Calculated properties

According to GAM, MgBe2Zn2S5 [R3m] (-1% biaxial strain in the (10-10) plane) has a volume per atom of 18.5 Å³ per atom.
At the r2SCAN+SOC level, tetragonal Ga<sub>2</sub>IrHf<sub>5</sub> [No. 139] shows a calculated band gap of 0.00 eV.
According to vdW-DF2, AmBi [R-3m] has a density of states N(E) averaged over approximately E<sub>F</sub> ± 0.4 eV of 2.623 states/eV per atom and a largest local spin magnetic moment μ<sub>spin</sub> of 6.565 μ_B.
At the GGA-PBEsol level, monoclinic FeMn<sub>5</sub>Pt<sub>6</sub> [No. 12] (remark: doubtful) shows a mean bond length between the Pt site and its 12 nearest neighbours of 2.711 Å.
According to LDA, monoclinic C<sub>2</sub>H<sub>4</sub>N<sub>2</sub>Se<sub>2</sub> [No. 14] has a calculated direct band gap of 1.701 eV.
At the r2SCAN+rVV10 level, hexagonal CHF<sub>3</sub> [No. 173] (at 8 GPa) shows a CBM effective mass of 2.24 m0.
According to vdW-DF3-opt2, cubic AsS<sub>2</sub> [No. 205] has a density of states N(E) averaged over approximately E<sub>F</sub> ± 0.4 eV of 0.706 states/eV per atom and a total-energy difference E − E_P21 of 275.8 meV atom⁻¹.
At the LDA (VWN) level, trigonal MoSnS<sub>2</sub>Se<sub>2</sub> [No. 164] shows a density of states N(E) averaged over approximately E<sub>F</sub> ± 0.2 eV of 0.281 states/eV per atom.
At the optB86b-vdW level, orthorhombic tantalum digermanide [No. 62] shows a density of states N(E) averaged over approximately E<sub>F</sub> ± 0.4 eV of 0.473 states/eV per atom.
At the r2SCAN+D3(BJ) level, monoclinic Hf<sub>4</sub>Se<sub>5</sub>S<sub>3</sub> [No. 6] (Pm ordered phase, 46% dissimilar pairs) shows a volume per atom of 24.5 Å³ per atom.
At the r²SCAN level, triclinic SnZnCu<sub>2</sub>O<sub>4</sub> [No. 1] shows a volume per atom of 12.5 Å³ per atom.
At the r2SCAN+rVV10 level, Ti3C2Si [P63/mmc] (at 3 GPa) shows a density of states N(E) averaged over approximately E<sub>F</sub> ± 0.4 eV of 0.295 states/eV per atom.
According to LDA, tetragonal HgIrBa<sub>2</sub>N [No. 123] has a volume per atom of 24.2 Å³ per atom.
According to PET-OMat-S (machine-learned potential), tetragonal NiCo<sub>2</sub>Fe<sub>5</sub> [No. 139] has a bulk modulus K of 169 GPa.
According to HSE06+D3(BJ), monoclinic carbon dioxide [No. 15] (at 1.5 GPa) has a CBM effective mass of 0.69 m0.
At the r²SCAN level, rhombohedral Ga<sub>3</sub>In<sub>5</sub>As<sub>5</sub>Sb<sub>3</sub> [No. 160] shows an a-axis length of 4.325 Å, a c lattice constant of 85.37 Å, a calculated density of 5.486 g/cm^3 and a mean nearest-neighbour distance of 2.611 Å.